Computed values

| compound | system | method | remark | result |
|---|---|---|---|---|
| bare monoclinic HfO2(-111) | O atom (bonded to H and C, and to Hf of the surface; donating an H bond to O) of intact adsorbed iPrOH, coverage 0.76 per nm² | r2SCAN+rVV10 | - | bond length d(O-H) 1.04 Å; bond length d(O-C) 1.45 Å; O(adsorbate)-Hf(surface) bond distance 2.21 Å; d(H···O) of the donated H-bond 1.50 Å; height relative to the topmost heavy atom of the surface before adsorption 0.7 Å |
| Si(111) with a full monolayer of H in on-top sites | band of the Si-H stretch of SiH bonded to three Si (the higher in wavenumber of 2 such; 3 modes per cell) at the reacting site after the step Si-H* + SiMe3(NMe2) → Si-SiMe3* + HNMe2, slab model with a cell area of 1.2 nm² | rev-vdW-DF2 | the product may have lower forms | average length of the stretching bonds 1.504 Å |